| crystal | space group | case | theory | result |
|---|---|---|---|---|
| PtSe2Br2 | C2/m | two-dimensional crystal, 2-layer-thick film | GW (G₀W₀@r²SCAN) | theoretical band-gap energy 1.78 eV |
| Mo2W3Al | Cm | - | r2SCAN | ρ 13.66 g/cc; mean distance to the closest neighbouring atom 2.694 angstrom; a-axis lattice constant 9.899 angstrom; b-axis length 3.152 angstrom; lattice constant c 6.342 angstrom; angle β between the conventional lattice vectors a and c 108.8 ° |